{"compound": "P substituting for Al at the Σ3 (111)[1-10] symmetric tilt grain boundary in CsCl-type RuAl", "system": "6.49 solute atoms per nm²", "method": "LAK + Landauer transport", "remark": "the same calculation in r2SCAN missed its lab check on pure metals' clean boundaries; may not be converged", "specific resistance added to the clean boundary's [fΩ m²]": 0.2, "specific resistance [fΩ m²]": 1.73, "mean electron reflection probability [%]": 70.5, "Landauer conductance per area [×10¹⁵ S/m²]": 0.4088}
{"compound": "grain-boundary Al in fcc Cu (Σ13 symmetric tilt, plane (431), axis [1̄11])", "system": "substituting for Cu, 3.07 solute atoms per nm²", "method": "r2SCAN + Landauer transport", "remark": "this method missed its lab check on pure metals' clean boundaries; may not be converged", "specific resistance added to the clean boundary's [fΩ m²]": 0.042, "specific resistance [fΩ m²]": 0.183, "mean electron reflection probability [%]": 17.5, "Landauer conductance per area [×10¹⁵ S/m²]": 0.9545}
{"compound": "Al at the Σ5 CSL twist boundary on the (001) plane of fcc Rh", "system": "substituting for Rh, 2.77 solute atoms per nm²", "method": "LAK + Landauer transport", "remark": "the same calculation in r2SCAN missed its lab check on pure metals' clean boundaries; may not be converged", "specific resistance added to the clean boundary's [fΩ m²]": 0.115, "specific resistance [fΩ m²]": 0.490, "mean electron reflection probability [%]": 54.1, "Landauer conductance per area [×10¹⁵ S/m²]": 1.102}
{"compound": "S-doped asymmetric (10 6̄ 4̄ 1)/(8 6̄ 2̄ 9̄) grain boundary (70°) in hcp Ru", "system": "lowest arrangement found, 3.97 solute atoms per nm²", "method": "LAK + Landauer transport", "remark": "the same calculation in r2SCAN missed its lab check on pure metals' clean boundaries; the solute changed the boundary's structure; a lower structure may exist", "specific resistance added to the clean boundary's [fΩ m²]": 0.091, "specific resistance [fΩ m²]": 0.856, "mean electron reflection probability (incident from the (10 -6 -4 1) grain) [%]": 54.8, "mean electron reflection probability (incident from the (8 -6 -2 -9) grain) [%]": 60.2, "Landauer conductance per area [×10¹⁵ S/m²]": 0.6714}
{"compound": "fcc Ir Σ9 (221)[11̄0] symmetrical tilt grain boundary containing S", "system": "substituting for Ir, 2.25 solute atoms per nm²", "method": "r2SCAN + Landauer transport", "remark": "this method missed its lab check on pure metals' clean boundaries; may not be converged", "specific resistance added to the clean boundary's [fΩ m²]": 0.066, "specific resistance [fΩ m²]": 0.701, "mean electron reflection probability [%]": 57.9, "Landauer conductance per area [×10¹⁵ S/m²]": 0.8259}
{"compound": "Mn substituting for Al at the (211) twin boundary in θ-CuAl2", "system": "2.71 solute atoms per nm²", "method": "LDA + Landauer transport", "remark": "the same calculation in r2SCAN missed its lab check on pure metals' clean boundaries; may include another fault beside the boundary; what a magnetic solute adds depends strongly on the functional; may not be converged", "specific resistance added to the clean boundary's [fΩ m²]": 0.247, "specific resistance [fΩ m²]": 1.10, "mean electron reflection probability [%]": 52.3, "Landauer conductance per area [×10¹⁵ S/m²]": 0.4772}
{"compound": "B at the Σ5 (210)[001] symmetric tilt grain boundary in bcc Mo", "system": "substituting for Mo, 1.13 solute atoms per nm²", "method": "r2SCAN + Landauer transport", "remark": "this method missed its lab check on pure metals' clean boundaries; the solute changed the boundary's structure; may not be converged", "specific resistance added to the clean boundary's [fΩ m²]": -0.083, "specific resistance [fΩ m²]": 0.863, "mean electron reflection probability [%]": 51.1, "Landauer conductance per area [×10¹⁵ S/m²]": 0.5924}
{"compound": "Si-decorated Σ9 [11̄0] (221) symmetrical tilt GB in CsCl-type NiAl (Si on Al sites)", "system": "4.06 solute atoms per nm²", "method": "r2SCAN + Landauer transport", "remark": "this method missed its lab check on pure metals' clean boundaries; a lower structure may exist; may not be converged", "specific resistance added to the clean boundary's [fΩ m²]": -0.090, "specific resistance [fΩ m²]": 1.02, "mean electron reflection probability [%]": 52.1, "Landauer conductance per area [×10¹⁵ S/m²]": 0.5083}
{"compound": "S on the Si site at the (110) twin boundary in MnP-type NiSi", "system": "2.94 solute atoms per nm²", "method": "LAK + Landauer transport", "remark": "the same calculation in r2SCAN missed its lab check on pure metals' clean boundaries; may not be converged", "specific resistance added to the clean boundary's [fΩ m²]": 0.49, "specific resistance [fΩ m²]": 1.68, "mean electron reflection probability [%]": 50.1, "Landauer conductance per area [×10¹⁵ S/m²]": 0.2991}
{"compound": "Mg replacing Ti at the (011) twin boundary of C54-type TiSi₂", "system": "3.53 solute atoms per nm², with a the shortest axis and c the longest", "method": "r2SCAN + Landauer transport", "remark": "this method missed its lab check on pure metals' clean boundaries; may not be converged", "specific resistance added to the clean boundary's [fΩ m²]": 1.44, "specific resistance [fΩ m²]": 2.27, "mean electron reflection probability [%]": 58.1, "Landauer conductance per area [×10¹⁵ S/m²]": 0.2564}
{"compound": "aluminum on the Sc sublattice at the Σ5 (310)[001] symmetric tilt grain boundary in L1₂-ordered Al₃Sc", "system": "0.95 solute atoms per nm²", "method": "r2SCAN + Landauer transport", "remark": "this method missed its lab check on pure metals' clean boundaries; may not be converged", "specific resistance added to the clean boundary's [fΩ m²]": -0.080, "specific resistance [fΩ m²]": 1.71, "mean electron reflection probability [%]": 49.7, "Landauer conductance per area [×10¹⁵ S/m²]": 0.2910}